First-principles data

crystal & case & functional & remark & μ(Be) at the saddle point, lowest-barrier hop [μ_B] & nearest-neighbor distance of Be at the saddle point of the lowest-barrier hop [angstrom] \\
\hline
interstitial Be in amorphous Ti$_{42}$C$_{17}$N$_{41}$ & relaxed from the largest voids, mean over sites & r2SCAN & a learned potential made the glass & 0.0 & 1.63 \\